Simulation summary

formula	case	method	remark	shortest bond from adsorbate O to surface Nb [Å]
H2O on unpassivated, bare Nb(110)	adsorbed as the whole molecule, 0.81 per square nanometre	rev-vdW-DF2	at best metastable, as a reacted form is lower in r2SCAN+rVV10	2.45